Relaxed structures from a DFT study of these cases:
- N on Si's site with added H near the interface of SiO2 on Si0.75Ge0.25(001) strained to Si
- N on Si's site near the interface of SiO2 on Si0.75Ge0.25(001) strained to Si

They can include metastable forms and reference structures, such as a clean host or a free molecule. Learned potentials proposed many of the starting structures, and made any amorphous part.

A periodic cell (Ge20H6NO69Si112, charge -1), relaxed in r2SCAN:
208
Lattice="10.8886 0 0 0 10.8886 0 0.5327 0.1803 30.2467" pbc="T T T"
O 2.845 8.232 0.16
O 8.351 2.747 0.266
Si 1.689 7.141 0.626
Si 3.974 9.349 0.643
Si 1.333 1.326 0.725
Si 4.452 4.16 0.67
Si 7.273 1.613 0.806
Si 7.5 7.438 0.782
Si 9.198 9.158 0.795
Si 9.463 3.821 0.857
Si 2.855 5.461 1.877
Si 2.882 0.079 1.978
Si 8.354 5.581 1.983
Si 5.618 8.245 1.968
Si 0.158 8.251 2.021
Si 5.726 2.842 2.112
Si 8.315 10.894 2.13
Si 0.077 2.645 2.179
Si 4.258 1.439 3.349
Si 1.53 4.107 3.328
Si 4.246 6.822 3.307
Si 7.041 4.253 3.448
Si 9.723 6.858 3.406
Si 1.574 9.595 3.392
Si 6.876 9.591 3.445
Si 9.65 1.326 3.532
Si 2.907 2.796 4.716
Ge 5.551 0.076 4.835
Si 8.346 2.815 4.776
Ge 0.171 5.454 4.767
Ge 5.579 5.55 4.838
Si 2.976 8.223 4.758
Si 8.333 8.247 4.757
Ge 0.169 10.852 4.829
Ge 1.546 1.428 6.146
Ge 7.024 1.446 6.176
Si 4.214 4.106 6.171
Si 9.698 4.095 6.182
Ge 1.546 6.877 6.153
Si 9.619 9.596 6.199
Ge 6.975 6.98 6.283
Si 4.306 9.538 6.292
Si 5.573 2.743 7.525
Si 8.305 5.435 7.518
Si 2.874 5.464 7.543
Si 10.958 8.193 7.516
Si 2.837 10.875 7.528
Si 0.148 2.746 7.555
Si 8.219 10.846 7.572
Si 5.691 8.317 7.882
Si 4.269 1.286 8.836
Si 9.616 1.362 8.809
Si 1.521 4.082 8.888
Si 6.937 4.08 8.892
Si 4.192 6.821 8.922
Si 9.512 6.906 8.868
Si 1.452 9.512 8.883
N 6.458 9.012 9.359
Si 7.916 8.276 10.086
Si 2.902 2.669 10.24
Si 8.295 2.705 10.234
Ge 10.919 5.437 10.224
Ge 5.595 10.612 10.155
Ge 10.924 10.859 10.243
Ge 5.533 5.4 10.293
Si 2.797 8.162 10.268
Si 9.437 9.458 11.505
Ge 1.493 1.335 11.632
Ge 6.88 1.299 11.579
Si 4.183 4.016 11.673
Si 9.616 4.042 11.659
Ge 1.445 6.764 11.654
Ge 6.935 6.801 11.683
Si 4.123 9.504 11.669
Si 10.814 8.089 12.909
Si 11.012 2.702 12.997
Si 2.865 5.397 13.033
Si 5.506 8.182 12.992
Si 8.195 10.798 12.963
Si 5.504 2.683 13.078
Si 8.295 5.393 13.062
Si 2.811 10.873 13.093
Si 9.578 1.274 14.209
Si 1.333 9.4 14.239
Si 1.512 4.03 14.375
Si 6.931 4.072 14.439
Si 4.209 6.846 14.356
Si 6.831 9.501 14.398
Si 4.141 1.377 14.521
Si 9.592 6.777 14.458
Si 10.85 10.729 15.545
Si 2.727 8.133 15.649
Si 8.332 2.618 15.662
Ge 11.046 5.392 15.777
Ge 5.728 5.686 15.799
Si 8.219 8.189 15.774
Si 2.989 2.948 15.902
Ge 5.532 10.885 15.884
O 1.029 0.834 16.299
Si 10.031 3.593 16.938
Si 7.258 1.136 17.122
Si 4.169 4.57 17.053
Si 1.77 6.547 17.087
Si 3.893 9.577 17.056
Si 9.37 9.729 17.054
Si 0.771 1.986 17.408
O 2.28 2.597 17.406
Ge 6.883 7.152 17.466
O 2.991 5.583 17.616
O 8.328 10.879 17.63
H 2.975 10.502 17.778
O 4.971 3.952 18.336
H 9.607 3.957 18.304
O 6.777 1.999 18.429
O 1.073 7.184 18.417
O 9.97 8.954 18.379
Si 5.285 8.543 18.582
O 11.178 1.236 18.761
Si 6.286 3.395 19.083
O 7.508 4.471 19.134
Si 10.6 7.66 19.134
O 9.552 6.41 19.162
Si 7.969 6.027 19.353
O 5.878 9.846 19.426
O 4.724 7.521 19.755
Si 10.905 1.243 20.344
O 5.829 3.107 20.594
O 11.008 8.131 20.63
O 9.315 1.185 20.711
O 0.659 2.597 20.922
O 7.725 6.337 20.949
Si 5.616 10.406 20.928
O 0.682 10.772 20.943
O 4.631 0.793 21.018
O 3.247 2.976 21.255
Si 4.545 7.669 21.362
Si 4.707 2.349 21.464
O 7.024 10.885 21.537
Si 10.915 9.433 21.583
O 1.576 4.968 21.651
O 3.022 7.272 21.731
Si 8.576 0.255 21.825
Si 1.771 3.348 21.81
O 4.917 9.2 21.767
O 9.338 9.715 21.854
O 5.509 6.681 22.195
Si 7.011 6.127 22.394
Si 2.317 6.079 22.565
O 6.991 4.566 22.852
O 5.216 2.539 22.994
O 0.782 9.159 22.976
O 8.719 0.969 23.26
O 1.521 2.832 23.319
O 3.467 5.263 23.36
O 7.702 6.981 23.59
O 1.324 6.698 23.673
Si 6.211 3.518 23.823
H 1.973 3.249 24.06
Si 0.657 8.083 24.171
O 10.006 7.787 24.475
Si 8.108 1.236 24.725
O 7.22 2.587 24.672
O 5.353 4.385 24.888
Si 3.937 5.15 24.893
Si 8.575 7.245 24.93
O 7.208 10.834 25.164
O 1.361 8.651 25.49
O 2.771 4.245 25.571
O 4.083 6.613 25.551
O 9.356 1.489 25.722
O 8.737 5.845 25.742
O 7.946 8.388 25.902
O 5.441 8.888 25.988
H 2.838 10.616 26.076
Si 6.897 9.597 26.177
O 0.784 2.736 26.416
Si 4.551 7.699 26.665
Si 2.14 9.463 26.653
Si 10.172 2.277 26.872
Si 2.06 3.614 26.881
O 9.366 3.65 27.209
Si 8.991 5.233 27.224
O 3.234 8.416 27.278
O 3.146 2.669 27.609
O 5.32 4.198 27.664
O 6.971 10.239 27.668
O 1.658 4.839 27.841
O 5.41 6.875 27.772
O 1.079 9.992 27.753
O 10.214 6.075 27.907
O 5.398 1.488 27.981
O 10.344 1.221 28.093
O 7.627 5.421 28.061
Si 4.606 2.866 28.278
Si 6.045 5.494 28.349
Si 6.183 0.28 28.745
Si 0.597 5.588 28.805
Si 11.049 10.819 28.803
O 1.392 6.788 29.537
O 9.961 9.809 29.455
O 5.135 10.217 29.53
H 7.753 7.402 29.588
O 7.224 0.999 29.741
O 10.91 4.507 29.845
O 4.483 3.164 29.863
H 2.411 2.484 30.027
O 5.799 5.417 29.951
O 1.042 0.422 30.053

A periodic cell (Ge20H6NO69Si112, charge +1), relaxed in HSE06:
208
Lattice="10.8886 0 0 0 10.8886 0 0.5327 0.1803 30.2467" pbc="T T T"
O 2.833 8.191 0.207
O 8.333 2.715 0.304
Si 1.677 7.096 0.636
Si 4.436 4.134 0.669
Si 3.952 9.314 0.673
Si 1.298 1.276 0.756
Si 7.263 1.565 0.804
Si 7.481 7.385 0.839
Si 9.179 9.126 0.817
Si 9.451 3.781 0.88
Si 2.839 5.425 1.891
Si 2.834 0.024 2.018
Si 8.337 5.516 2.033
Si 0.13 8.201 2.024
Si 5.59 8.205 1.998
Si 5.699 2.769 2.092
Si 0.053 2.605 2.219
Si 8.309 10.871 2.158
Si 1.515 4.072 3.345
Si 4.201 6.784 3.324
Si 4.226 1.402 3.354
Si 9.717 6.81 3.415
Si 1.509 9.544 3.413
Si 6.869 9.554 3.443
Si 7.014 4.129 3.461
Si 9.622 1.31 3.591
Si 2.888 2.761 4.729
Si 8.312 8.191 4.739
Ge 0.151 5.412 4.79
Ge 5.537 5.437 4.775
Si 2.892 8.172 4.765
Ge 5.522 10.908 4.818
Si 8.323 2.768 4.894
Ge 0.144 10.829 4.871
Ge 1.539 1.406 6.175
Si 4.192 4.071 6.18
Ge 1.492 6.828 6.208
Ge 6.951 6.836 6.159
Si 4.229 9.506 6.229
Si 9.627 9.485 6.208
Ge 6.937 1.354 6.252
Si 9.678 4.128 6.269
Si 0.14 2.74 7.577
Si 5.552 2.746 7.564
Si 2.868 5.441 7.559
Si 8.295 5.522 7.622
Si 5.644 8.175 7.628
Si 10.941 8.177 7.617
Si 8.329 10.819 7.63
Si 2.868 10.878 7.55
Si 4.232 1.344 8.882
Si 9.65 1.38 8.919
Si 1.488 4.106 8.906
Si 6.961 4.072 8.892
Si 4.2 6.836 8.906
Si 1.49 9.52 8.885
Si 9.459 7.019 9.092
Si 7.154 9.34 9.1
Ge 5.603 5.462 10.241
N 8.346 8.208 10.192
Si 2.882 2.727 10.254
Si 8.3 2.741 10.291
Ge 10.937 5.482 10.282
Si 2.848 8.2 10.272
Ge 5.609 10.837 10.281
Ge 10.937 10.797 10.268
Si 9.403 9.277 11.403
Ge 7.078 6.941 11.548
Ge 1.507 1.338 11.654
Ge 6.886 1.421 11.703
Si 4.233 4.075 11.674
Si 9.663 4.057 11.686
Ge 1.521 6.788 11.674
Si 4.155 9.575 11.665
Si 10.851 8.084 12.904
Si 5.596 8.269 12.924
Si 8.2 10.728 12.871
Si 11.041 2.703 13.014
Si 2.92 5.416 13.043
Si 8.367 5.477 13.022
Si 5.518 2.783 13.141
Si 2.846 10.904 13.11
Si 9.618 1.207 14.132
Si 1.369 9.427 14.221
Si 4.32 6.856 14.295
Si 1.556 4.042 14.373
Si 6.96 4.168 14.418
Si 6.875 9.528 14.401
Si 4.162 1.42 14.54
Si 9.638 6.811 14.472
Si 8.362 2.612 15.537
Si 10.887 10.733 15.545
Si 2.8 8.136 15.573
Ge 11.076 5.395 15.757
Ge 5.783 5.739 15.821
Si 8.241 8.209 15.778
Si 3.004 2.97 15.927
Ge 5.555 10.906 15.866
O 1.039 0.868 16.28
Si 10.036 3.581 16.86
Si 4.198 4.604 17.049
Si 1.804 6.575 17.041
Si 3.923 9.578 17.021
Si 9.391 9.76 17.043
Si 7.285 1.184 17.065
Si 0.773 2 17.411
O 2.276 2.625 17.404
Ge 6.927 7.185 17.5
O 3.017 5.621 17.581
O 8.361 10.938 17.561
H 2.974 10.506 17.691
H 9.495 3.96 18.175
O 6.812 2.075 18.337
O 5.015 4.016 18.322
O 1.083 7.26 18.323
O 9.959 8.975 18.359
Si 5.294 8.566 18.588
O 11.163 1.261 18.752
Si 6.318 3.43 19.07
O 7.542 4.5 19.136
O 9.6 6.432 19.148
Si 10.631 7.696 19.108
Si 8.027 6.039 19.385
O 5.865 9.88 19.403
O 4.732 7.542 19.741
Si 10.921 1.272 20.35
O 5.85 3.087 20.555
O 11.07 8.174 20.582
O 9.339 1.219 20.738
O 0.691 2.631 20.883
Si 5.627 10.421 20.921
O 0.705 10.803 20.932
O 4.637 0.799 21.008
O 7.789 6.334 20.97
O 3.272 3.002 21.224
Si 4.72 2.355 21.444
Si 4.572 7.676 21.357
O 7.047 10.894 21.494
Si 10.94 9.457 21.561
O 1.6 4.983 21.66
O 3.058 7.268 21.73
Si 8.592 0.254 21.818
Si 1.798 3.364 21.793
O 4.944 9.206 21.75
O 9.357 9.718 21.792
O 5.557 6.694 22.162
Si 7.045 6.127 22.407
Si 2.34 6.092 22.576
O 6.992 4.571 22.862
O 5.231 2.545 22.965
O 0.772 9.171 22.964
O 8.714 0.908 23.279
O 1.548 2.81 23.285
O 3.478 5.273 23.379
O 7.733 6.97 23.606
O 1.346 6.73 23.667
Si 6.214 3.509 23.818
H 1.975 3.221 24.04
Si 0.667 8.105 24.169
O 10.028 7.788 24.503
O 7.222 2.566 24.649
Si 8.094 1.208 24.731
O 5.342 4.344 24.895
Si 3.933 5.119 24.91
Si 8.598 7.244 24.949
O 7.183 10.826 25.196
O 1.378 8.696 25.473
O 2.758 4.215 25.578
O 4.082 6.566 25.591
O 9.335 1.467 25.733
O 8.756 5.849 25.772
O 7.95 8.386 25.907
O 5.438 8.842 26
Si 6.882 9.572 26.184
H 2.842 10.638 26.158
O 0.771 2.698 26.426
Si 4.54 7.667 26.684
Si 2.14 9.459 26.674
Si 10.158 2.248 26.875
Si 2.045 3.58 26.88
O 9.364 3.626 27.225
Si 8.983 5.208 27.24
O 3.224 8.396 27.286
O 3.13 2.645 27.623
O 5.311 4.166 27.693
O 6.925 10.195 27.689
O 5.388 6.849 27.81
O 1.065 9.945 27.79
O 1.629 4.789 27.857
O 5.378 1.464 28.039
O 10.191 6.034 27.967
O 10.332 1.185 28.098
O 7.612 5.394 28.071
Si 4.582 2.843 28.294
Si 6.034 5.467 28.359
Si 6.166 0.243 28.765
Si 0.585 5.539 28.826
Si 11.027 10.786 28.811
O 9.941 9.781 29.491
O 1.39 6.733 29.565
O 5.124 10.207 29.596
H 7.747 7.322 29.651
O 7.234 0.934 29.757
O 4.433 3.154 29.881
O 10.92 4.479 29.904
O 5.796 5.382 29.972
O 1.001 0.394 30.081
H 2.415 2.441 30.094

A periodic cell (Ge20H6NO69Si112, net moment 1 μB), relaxed in HSE06:
208
Lattice="10.8886 0 0 0 10.8886 0 0.5327 0.1803 30.2467" pbc="T T T"
O 2.849 8.212 0.193
O 8.346 2.738 0.293
Si 1.691 7.118 0.631
Si 1.315 1.303 0.745
Si 4.447 4.151 0.667
Si 3.967 9.334 0.668
Si 7.277 1.587 0.8
Si 7.505 7.416 0.828
Si 9.2 9.151 0.816
Si 9.46 3.806 0.877
Si 2.853 5.447 1.885
Si 2.854 0.052 2.005
Si 8.354 5.548 2.023
Si 0.151 8.226 2.021
Si 5.614 8.23 1.987
Si 5.715 2.793 2.088
Si 0.071 2.633 2.205
Si 8.328 10.898 2.153
Si 1.531 4.095 3.343
Si 4.231 6.806 3.308
Si 4.242 1.425 3.352
Si 7.029 4.168 3.445
Si 9.738 6.835 3.413
Si 1.536 9.572 3.403
Si 6.888 9.58 3.439
Si 9.641 1.344 3.581
Si 2.906 2.785 4.731
Si 2.939 8.203 4.742
Si 8.332 8.217 4.735
Ge 5.546 0.05 4.817
Ge 0.176 5.441 4.791
Ge 5.552 5.46 4.775
Si 8.348 2.823 4.869
Ge 0.171 10.863 4.854
Ge 1.558 1.429 6.178
Ge 6.958 1.427 6.217
Si 4.208 4.093 6.19
Ge 1.558 6.855 6.177
Ge 6.968 6.858 6.155
Si 4.264 9.525 6.231
Si 9.658 9.52 6.189
Si 9.691 4.167 6.272
Si 2.898 10.9 7.547
Si 0.158 2.775 7.573
Si 5.576 2.778 7.576
Si 2.896 5.471 7.573
Si 8.319 5.568 7.633
Si 5.685 8.206 7.638
Si 11.015 8.2 7.554
Si 8.349 10.901 7.563
Si 4.259 1.353 8.892
Si 9.673 1.405 8.909
Si 1.49 4.138 8.917
Si 6.972 4.116 8.914
Si 4.244 6.85 8.929
Si 1.515 9.544 8.877
Si 9.51 7.132 9.018
Si 7.262 9.401 9.021
N 8.596 8.472 9.875
Si 2.873 2.722 10.258
Si 8.302 2.747 10.286
Ge 5.58 5.439 10.307
Ge 10.9 5.522 10.265
Si 2.854 8.202 10.268
Ge 5.645 10.806 10.262
Ge 10.969 10.829 10.27
Si 9.414 9.29 11.296
Ge 1.512 1.338 11.653
Ge 6.883 1.413 11.696
Si 4.202 4.046 11.683
Si 9.641 4.072 11.69
Ge 1.513 6.784 11.666
Si 4.176 9.551 11.668
Ge 6.944 6.784 11.788
Si 8.188 10.682 12.827
Si 10.802 8.069 12.86
Si 11.014 2.689 13.002
Si 2.887 5.396 13.049
Si 5.507 8.202 13.011
Si 5.496 2.749 13.145
Si 8.302 5.368 13.118
Si 2.832 10.87 13.101
Si 9.584 1.174 14.111
Si 1.324 9.393 14.205
Si 1.522 4.018 14.373
Si 4.225 6.835 14.366
Si 6.854 9.498 14.386
Si 4.142 1.381 14.538
Si 6.928 4.075 14.493
Si 9.61 6.776 14.454
Si 10.852 10.709 15.529
Si 8.336 2.529 15.574
Si 2.712 8.113 15.625
Ge 11.047 5.374 15.763
Ge 5.743 5.703 15.834
Si 8.224 8.178 15.765
Si 2.983 2.941 15.913
Ge 5.543 10.873 15.868
O 1.009 0.83 16.282
Si 10.008 3.548 16.857
Si 3.891 9.559 17.024
Si 9.372 9.714 17.04
Si 7.271 1.117 17.101
Si 4.168 4.565 17.059
Si 1.765 6.53 17.081
Si 0.752 1.975 17.397
O 2.257 2.59 17.395
Ge 6.897 7.163 17.487
O 2.988 5.577 17.604
O 8.331 10.86 17.611
H 2.982 10.506 17.724
H 9.481 3.917 18.182
O 4.976 3.948 18.332
O 9.971 8.929 18.349
O 6.799 2.022 18.372
O 1.068 7.176 18.4
Si 5.274 8.547 18.581
O 11.152 1.246 18.752
Si 6.293 3.389 19.072
O 7.504 4.472 19.136
Si 10.603 7.652 19.126
O 9.562 6.398 19.163
Si 7.983 6.016 19.37
O 5.841 9.86 19.41
O 4.721 7.524 19.747
Si 10.902 1.252 20.342
O 5.834 3.066 20.57
O 11.015 8.145 20.608
O 9.32 1.2 20.729
O 0.672 2.602 20.901
Si 5.607 10.403 20.923
O 0.68 10.778 20.927
O 4.617 0.78 21.027
O 7.745 6.319 20.961
O 3.255 2.983 21.245
Si 4.553 7.663 21.357
Si 4.706 2.338 21.456
O 7.027 10.877 21.502
Si 10.913 9.441 21.567
O 1.579 4.962 21.667
O 3.035 7.256 21.725
Si 8.571 0.25 21.819
Si 1.778 3.343 21.803
O 4.924 9.191 21.76
O 9.337 9.716 21.826
O 5.528 6.682 22.18
Si 7.021 6.118 22.402
Si 2.32 6.079 22.57
O 6.978 4.562 22.862
O 5.218 2.533 22.979
O 0.768 9.165 22.963
O 8.694 0.935 23.267
O 1.528 2.803 23.301
O 3.463 5.268 23.374
O 7.716 6.963 23.598
O 1.329 6.718 23.665
Si 6.201 3.506 23.821
H 1.96 3.223 24.048
Si 0.655 8.096 24.164
O 10.012 7.79 24.487
Si 8.092 1.222 24.728
O 7.209 2.573 24.664
O 5.332 4.351 24.893
Si 3.926 5.131 24.903
Si 8.585 7.243 24.936
O 7.193 10.831 25.191
O 1.362 8.678 25.475
O 2.753 4.234 25.579
O 4.085 6.583 25.573
O 9.342 1.485 25.72
O 8.754 5.851 25.761
O 7.943 8.385 25.898
O 5.437 8.86 25.996
H 2.837 10.628 26.114
Si 6.886 9.581 26.182
O 0.777 2.714 26.428
Si 4.543 7.679 26.673
Si 2.135 9.46 26.658
Si 10.162 2.261 26.87
Si 2.051 3.594 26.884
O 9.365 3.638 27.217
Si 8.991 5.221 27.233
O 3.224 8.403 27.273
O 3.144 2.659 27.613
O 5.327 4.179 27.683
O 6.938 10.208 27.682
O 5.394 6.858 27.792
O 1.073 9.967 27.772
O 1.643 4.804 27.86
O 10.207 6.049 27.943
O 5.392 1.478 28.025
O 10.332 1.196 28.086
O 7.623 5.415 28.066
Si 4.597 2.857 28.288
Si 6.043 5.482 28.354
Si 6.18 0.261 28.76
Si 0.595 5.562 28.821
Si 11.04 10.804 28.804
O 9.96 9.798 29.484
O 1.399 6.758 29.554
H 7.774 7.356 29.637
O 5.137 10.223 29.581
O 7.248 0.958 29.744
O 4.451 3.171 29.87
O 10.92 4.503 29.889
O 5.803 5.401 29.961
O 1.024 0.423 30.058
H 2.426 2.468 30.078

A periodic cell (Ge20H6NO69Si112, charge -1), relaxed in HSE06:
208
Lattice="10.8886 0 0 0 10.8886 0 0.5327 0.1803 30.2467" pbc="T T T"
O 2.856 8.221 0.187
O 8.353 2.747 0.289
Si 1.698 7.127 0.632
Si 1.325 1.315 0.743
Si 4.453 4.158 0.67
Si 3.975 9.343 0.67
Si 7.283 1.596 0.801
Si 7.514 7.428 0.827
Si 9.207 9.158 0.816
Si 9.466 3.816 0.879
Si 2.86 5.455 1.884
Si 2.863 0.064 2.002
Si 8.364 5.562 2.024
Si 0.157 8.234 2.02
Si 5.624 8.242 1.988
Si 8.333 0.016 2.15
Si 5.721 2.801 2.088
Si 0.081 2.644 2.202
Si 1.542 4.102 3.348
Si 4.244 6.814 3.3
Si 4.248 1.437 3.357
Si 7.036 4.183 3.437
Si 9.75 6.842 3.42
Si 1.542 9.582 3.395
Si 6.894 9.594 3.447
Si 9.65 1.35 3.572
Si 2.913 2.793 4.743
Si 2.952 8.216 4.724
Si 8.341 8.227 4.738
Ge 5.553 0.072 4.829
Si 8.36 2.838 4.85
Ge 0.197 5.449 4.803
Ge 5.555 5.465 4.773
Ge 0.182 10.876 4.848
Ge 6.97 6.861 6.148
Ge 1.563 1.435 6.191
Ge 6.967 1.472 6.213
Si 4.216 4.102 6.204
Ge 1.6 6.866 6.174
Si 4.25 9.543 6.225
Si 9.672 9.536 6.184
Si 9.708 4.153 6.267
Si 8.367 0.061 7.534
Si 0.174 8.221 7.526
Si 0.159 2.763 7.598
Si 5.588 2.805 7.604
Si 2.923 5.484 7.6
Si 8.329 5.55 7.605
Si 5.667 8.218 7.609
Si 2.885 10.902 7.571
Si 4.265 1.36 8.9
Si 1.496 4.145 8.925
Si 6.98 4.156 8.95
Si 9.531 7.137 8.921
Si 7.265 9.426 8.922
Si 1.484 9.569 8.921
Si 9.697 1.374 8.952
Si 4.284 6.861 8.964
N 8.641 8.521 9.65
Si 2.897 2.747 10.276
Si 8.311 2.747 10.287
Ge 10.881 5.532 10.254
Si 2.855 8.211 10.27
Ge 5.653 10.788 10.251
Ge 5.729 5.588 10.402
Ge 10.842 10.702 10.384
Si 9.098 8.967 11.375
Ge 1.487 1.312 11.614
Ge 6.888 1.399 11.691
Si 4.264 4.109 11.669
Si 9.626 4.084 11.705
Ge 1.502 6.787 11.661
Si 4.189 9.535 11.686
Ge 7.209 7.049 11.833
Si 8.155 10.639 12.836
Si 10.765 8.034 12.869
Si 11.012 2.677 12.984
Si 2.881 5.391 13.045
Si 5.503 8.172 13.043
Si 5.493 2.745 13.137
Si 8.277 5.37 13.144
Si 2.82 10.869 13.088
Si 9.576 1.151 14.089
Si 1.303 9.38 14.187
Si 1.513 4.008 14.363
Si 4.2 6.833 14.38
Si 6.809 9.504 14.424
Si 4.131 1.379 14.528
Si 6.927 4.055 14.497
Si 9.615 6.736 14.49
Si 10.84 10.695 15.517
Si 8.33 2.501 15.566
Si 2.684 8.107 15.633
Ge 11.054 5.348 15.788
Ge 5.732 5.688 15.831
Si 8.214 8.169 15.766
Si 2.977 2.939 15.902
Ge 5.513 10.884 15.899
O 1.005 0.798 16.288
Si 10 3.517 16.856
Si 3.86 9.556 17.038
Si 9.362 9.702 17.035
Si 7.267 1.107 17.108
Si 4.164 4.556 17.061
Si 1.764 6.515 17.096
Si 0.751 1.955 17.388
O 2.252 2.576 17.387
Ge 6.882 7.158 17.481
O 2.996 5.573 17.627
O 8.324 10.845 17.624
H 2.952 10.473 17.778
H 9.473 3.874 18.187
O 4.969 3.925 18.335
O 6.818 2.017 18.391
O 1.068 7.157 18.423
O 9.977 8.928 18.351
Si 5.261 8.538 18.574
O 11.17 1.234 18.76
Si 6.293 3.383 19.071
O 7.496 4.474 19.15
Si 10.597 7.646 19.125
O 9.551 6.397 19.171
Si 7.968 6.023 19.363
O 5.833 9.849 19.416
O 4.714 7.521 19.756
Si 10.904 1.244 20.34
O 5.832 3.065 20.575
O 11.003 8.139 20.615
O 9.319 1.191 20.724
O 0.664 2.594 20.917
Si 5.604 10.396 20.923
O 0.679 10.774 20.94
O 4.616 0.776 21.037
O 7.736 6.328 20.962
O 3.251 2.975 21.253
Si 4.548 7.663 21.36
Si 4.705 2.335 21.456
O 7.024 10.871 21.506
Si 10.909 9.435 21.569
O 1.577 4.958 21.666
O 3.03 7.259 21.735
Si 8.568 0.248 21.815
Si 1.774 3.339 21.806
O 4.921 9.189 21.77
O 9.335 9.715 21.844
O 5.519 6.682 22.192
Si 7.015 6.122 22.398
Si 2.316 6.077 22.569
O 6.978 4.565 22.863
O 5.215 2.534 22.983
O 0.77 9.158 22.966
O 8.69 0.946 23.26
O 1.526 2.812 23.311
O 3.459 5.265 23.373
O 7.71 6.965 23.6
O 1.323 6.707 23.668
Si 6.2 3.509 23.819
H 1.967 3.237 24.051
Si 0.654 8.09 24.163
O 10.01 7.79 24.486
Si 8.095 1.229 24.723
O 7.208 2.578 24.666
O 5.333 4.356 24.892
Si 3.928 5.136 24.9
Si 8.581 7.244 24.934
O 7.201 10.835 25.188
O 1.362 8.668 25.476
O 2.756 4.243 25.581
O 4.089 6.592 25.565
O 9.349 1.494 25.71
O 8.753 5.853 25.759
O 7.944 8.389 25.898
O 5.441 8.868 25.993
H 2.836 10.622 26.097
Si 6.89 9.587 26.182
O 0.783 2.721 26.428
Si 4.549 7.684 26.668
Si 2.136 9.459 26.653
Si 10.167 2.266 26.866
Si 2.057 3.601 26.886
O 9.369 3.643 27.211
Si 8.997 5.226 27.232
O 3.229 8.406 27.268
O 3.153 2.665 27.608
O 5.336 4.184 27.676
O 6.944 10.217 27.679
O 5.402 6.861 27.782
O 1.077 9.975 27.763
O 1.65 4.811 27.861
O 10.217 6.056 27.931
O 5.398 1.483 28.018
O 10.335 1.197 28.076
O 7.63 5.42 28.063
Si 4.605 2.864 28.286
Si 6.05 5.486 28.353
Si 6.186 0.269 28.761
Si 0.601 5.572 28.821
Si 11.047 10.811 28.802
O 1.406 6.768 29.548
O 9.97 9.804 29.478
H 7.782 7.368 29.636
O 5.143 10.228 29.576
O 7.256 0.971 29.737
O 4.459 3.179 29.865
O 10.917 4.511 29.88
O 1.038 0.436 30.044
O 5.807 5.407 29.956
H 2.432 2.477 30.07
